Computed values

## Li$_2$TaNbO$_6$ (R3, rhombohedral), (0001) biaxial strain, ε = +1.5%
GGA-PBE results
volume per atom: 11.1 Å³/atom

## SrMg$_3$ (P6$_3$/mmc, hexagonal), (0001) biaxial strain, ε = +1.5%
r²SCAN results
volume per atom: 30.8 Å³/atom